Calculated properties

Task: estimate the r2SCAN + T-matrix and Boltzmann transport result for Ta_i in 4H-SiC (P63mc) (4H polytype, +3 charge state, defect concentration 1×10²⁰ cm⁻³, free-carrier scattering neglected, RTA at 300 K) (remark: this method missed its lab check on dopants that give free carriers; the defect's scattering is probably a little low).
Answer: phonon frequency (below which 50% of the heat is carried) 2.1 THz and phonon mean free path (below which 50% of the heat is carried) 900 nm

Q: What does HSE06 (partly with r2SCAN force constants) + T-matrix and Boltzmann transport give for P_i in MgO (BTE-RTA, T = 300 K, q = -1, n_def = 1e20 cm⁻³, carrier-phonon scattering not included) (remark: the same calculation in r2SCAN missed its lab check on dopants that give free carriers; the defect's scattering is probably a little low)?
A: The phonon frequency (below which 50% of the heat is carried) is 5.7 THz and the phonon mean free path (below which 50% of the heat is carried) is 25 nm.